First-principles data

1. amorphous HfO$_{2}$ with 6.7×10¹⁴ OH/cm², reaction O-[C3H9Si]* + InCp → O-In* + [C3H9Si]C5H5 (InCp = (cyclopentadienyl)indium) at a full inhibitor layer of (dimethylamino)trimethylsilane (bound by SiMe3(NMe2) + H* → SiC3H9* + C2H7N; 2.5 per nm²), 1.19 nm² surface unit cell, gas-phase pressure of 10 Pa: transition-state theory on rev-vdW-DF2//r2SCAN+rVV10 (remark: not checked against measurements; a higher saddle may lie on the way; from a constrained structure, not a true saddle; one patch of a glass that a learned potential made; with estimated vibrations) decadic logarithm of the rate coefficient in s⁻¹ for reaction out of the adsorbed state at 250 °C -13.3